Computed values

We ran r²SCAN on VCrFeAl (No. 216) and found that its unscreened plasma energy of free electrons is 2.69 eV, its lowest plasmon is 17.26 eV, its sunlight absorbed by an opaque piece is 46 %, its daylight through a 10 nm film is 15 % and its mean interband ε2 from 800 to 2500 nm is 23. We ran r²SCAN on NbV8Al2 (No. 12) and found that its elastic constant (C44) is 68.1 GPa, its elastic constant (C55) is 65.9 GPa, its elastic constant (C66) is 55.4 GPa, its elastic constant (C15) is -0.9 GPa, its elastic constant (C25) is -16.0 GPa and its elastic constant (C35) is 11.7 GPa. We ran r²SCAN on Ti3Ir2Cu (No. 65) and found that its permittivity at 633 nm (ε1) is 0.41 and its permittivity at 633 nm (ε2) is 21. When Y4Al4O11 (No. 6) is calculated with r²SCAN, the elastic constant (C11) is 373 GPa, the elastic constant (C12) is 130 GPa, the elastic constant (C13) is 122 GPa, the elastic constant (C22) is 297 GPa, the elastic constant (C23) is 119 GPa and the elastic constant (C33) is 301 GPa.